First-principles data

Ti2V5Mo2 [No. 12] / DFT-r2SCAN / calculated band-gap energy 0.0 eV
Pb2MgWO6 [No. 225] / DFT-HSE06 / calculated band-gap energy 3.5 eV
YCuSe2 [No. 62] / DFT-HSE06 / calculated band-gap energy 2.2 eV
Cs2Hg3ZnF12 [No. 166] / DFT-HSE06 / calculated band-gap energy 0.0 eV
NiFe2Br6Cl2 [No. 147] / DFT-HSE06 / calculated band-gap energy 2.6 eV
WMoTe3Se [No. 156] / DFT-HSE06 / calculated band-gap energy 0.7 eV
KPbVO5 [No. 15] / DFT-HSE06 / calculated band-gap energy 2.7 eV
Sr2Ag6P5 [No. 139] / DFT-r2SCAN / calculated band-gap energy 0.0 eV
Rb4AmO4 [No. 12] / DFT-r2SCAN / calculated band-gap energy 0.0 eV
KLiHg2Br6 [No. 148] / DFT-HSE06 / calculated band-gap energy 3.5 eV
Ca2Ir4InGe3 [No. 115] / DFT-r2SCAN / calculated band-gap energy 0.0 eV
CoRh2F11 [No. 45] / DFT-HSE06 / calculated band-gap energy 0.0 eV
K6FeCl8 [No. 71] / DFT-HSE06 / calculated band-gap energy 3.9 eV
C2H10ClN2O2P [No. 4] / DFT-HSE06 / calculated band-gap energy 6.9 eV
RbPdNpSe3 [No. 11] / r²SCAN+rVV10 / calculated band-gap energy 0.0 eV
Rb2Pt3NpO12 [No. 166] / DFT-r2SCAN / calculated band-gap energy 0.0 eV
CeHf2MoO8 [No. 65] / r²SCAN+U / calculated band-gap energy 1.2 eV
SrCa2Sb2 [No. 164] / DFT-HSE06 / calculated band-gap energy 1.7 eV
CrGeNbO6 [No. 102] / r²SCAN+U / calculated band-gap energy 2.1 eV
Bi2Cu2PuO4S2 [No. 139] / DFT-r2SCAN / calculated band-gap energy 0.0 eV
Na3NpZr2N6 [No. 12] / DFT-r2SCAN / calculated band-gap energy 0.8 eV
InBrCl4 [No. 15] / DFT-HSE06 / calculated band-gap energy 3.8 eV
Y4MgFe [No. 12] / DFT-r2SCAN / calculated band-gap energy 0.0 eV
Bi2CuPaS6 [No. 146] / DFT-HSE06 / calculated band-gap energy 2.3 eV
La2Pd4GaSi3 [No. 115] / DFT-r2SCAN / calculated band-gap energy 0.0 eV
KCeCoSe3 [No. 63] / DFT-HSE06 / calculated band-gap energy 1.4 eV
C16H23N3O6 [P1] / DFT-HSE06 / calculated band-gap energy 3.6 eV
(NH4)2TiF5 [Pnma] / DFT-HSE06 / calculated band-gap energy 3.4 eV
TiNi6In [No. 187] / DFT-r2SCAN / calculated band-gap energy 0.0 eV
La5Ir2Au2 [No. 64] / DFT-r2SCAN / calculated band-gap energy 0.0 eV
Mn2PdCl8 [No. 12] / DFT-HSE06 / calculated band-gap energy 1.9 eV
Gd2H2I3Cl [No. 156] / DFT-HSE06 / calculated band-gap energy 4.0 eV